compound  system  method  remark  result
hydroxylated α-Al2O3(0001), with 15.3 bridging OH per nm²  C atom (in C12H30HfN3; bonded to 2 H, N and C; one of 6 alike) of the adsorbed product of the step O-H* + Hf(NEt2)4 → O-Hf(NEt2)3* + HNEt2, coverage 0.73 per nm²  r2SCAN ΔSCF on r2SCAN+rVV10 geometries  not checked against measurements; the product may have lower forms  core-level C 1s binding-energy shift (relative to C bonded to 2 H, N and C in gaseous Hf(NEt2)4, a mean over 8 such atoms) -1.50 eV; initial-state part of the C 1s shift (relative to C bonded to 2 H, N and C in gaseous Hf(NEt2)4, a mean over 8 such atoms) -0.82 eV; final-state (screening) part of the C 1s shift (relative to C bonded to 2 H, N and C in gaseous Hf(NEt2)4, a mean over 8 such atoms) -0.68 eV
hydroxylated (111) surface of bixbyite-type In₂O₃ with a bridging OH coverage of 3.4 nm⁻²  C atom (in C9H21O3Ti; bonded to H, O and 2 C; one of 3 alike) of the adsorbed product of the step O-H* + Ti(OiPr)4 → O-Ti(OiPr)3* + iPrOH, coverage 0.56 × 10¹⁴ cm⁻²  HSE06 ΔSCF on r2SCAN+rVV10 geometries  not checked against measurements; the product may have lower forms  core-level C 1s binding-energy shift (relative to C bonded to H, O and 2 C in gaseous Ti(OiPr)4) -0.92 eV